First-principles data

DFT-PBEsol gives the As_S defect (next to 2 Cd and 2 Zn) in CdZn2S3 (space group No. 157) (site fraction 1/18) (remark: doubtful: the moment doesn't fit the electron count, so bands are partly filled on this k-mesh) a M_tot per cell of 0.749 μ_B and a maximum local spin moment of 0.186 μ_B.

PET-OMAD-S (machine-learned potential) predicts that a (1 1 0)-oriented Sc8C2N3 surface (space group No. 12) (5.5 Å thick) has a surface formation energy of 1.35 J/m^2.

Stillinger-Weber (force field) predicts that Zn2CdHg4STe6 (space group No. 8) has a bulk modulus of 49 GPa.

DFT-r2SCAN gives the neutral V_Na defect (site 3 of 3) in Na2SO3 (space group No. 147) (relative to the pure elements, supercell of 36 atoms) an energy of formation of 3.84 eV.

DFT-r2SCAN predicts that Si substituting for Bi (9-fold site) in Ba10Bi4O3 (space group I4/mmm) (1 in 8) has an average DOS within approximately ±0.4 eV of the Fermi level of 0.432 states/eV per atom.

DFT-PBEsol gives In2MnNiO6 (space group P21/c) an atomic volume of 10.2 Å3/atom.

DFT-HSE06 gives the Al_Ge defect (site 1 of 6) in SnGe11 (space group No. 115) (site fraction 1/44) a calculated largest Eg near the Fermi energy of 0.261 eV and a calculated highest occupied to lowest unoccupied eigenvalue gap of 0.000 eV.

DFT-r2SCAN gives a (1 0 0)-oriented Pb2HgS3 surface (space group No. 12) (18.0 Å thick) an E_vac − E_CBM of 3.84 eV.

DFT-PBEsol predicts that Co11Si5 (space group No. 221) has a unit-cell parameter a of 5.497 angstrom, a density of 7.883 g/cm3, an average nearest-neighbor distance ⟨dNN⟩ of 2.352 angstrom and an average distance between Si and its 8 nearest neighbours of 2.369 angstrom.

DFT-PBEsol predicts that a (10-10) film of Y3PTe2 (about 11 Å thick (on the ordered crystal's own axes), with S for the outermost Te) has an average DOS within approximately ±0.2 eV of the Fermi level of 0.602 states/eV per atom.

DFT-PBEsol gives the neutral V_Ag defect (next to 6 Ag and 8 Sc) in Sc6Ag5Cu (space group No. 71) (relative to the pure elements, supercell of 24 atoms) an energy of formation of 1.51 eV.

DFT-r2SCAN gives the (10-10) surface of Rh2Co (space group P-3m1) (4.6 Å film) a surface formation energy of 2.41 J/m^2.

DFT (LDA) predicts that a neutral Mo vacancy in A15 Mo3Ge (space group Pm-3n) (32-atom cell, Ge-rich) (remark: doubtful: it includes the strain energy of another functional's geometry) has an energy of formation of 1.93 eV.

DFT-HSE06 gives the neutral V_Rh defect in HfZr2Rh2NiAl3 (space group No. 8) (relative to the pure elements, supercell of 27 atoms) (remark: doubtful: it includes the strain energy of another functional's geometry) an energy of formation of 3.00 eV.

DFT-r2SCAN gives a (001) surface slab of InVO4 (ca. 7 Å thick) an ionization potential (IP) of 6.68 eV.

r2SCAN+rVV10 predicts that Zr8C3N5 (space group No. 8) has an average DOS within approximately ±0.4 eV of the Fermi level of 0.248 states/eV per atom.